We ran r²SCAN+rVV10 on one NH3 molecule in SiO₂ (amorphous) (remark: not checked against measurements; a learned potential made the glass) and found that its median lowest-site insertion energy E_ins (5 cells, free-gas reference, negative = bound) is -0.74 eV and its median solution energy over 5 cells with zero-point correction (most favourable site in each, relative to the free gas, negative if bound) is -0.58 eV.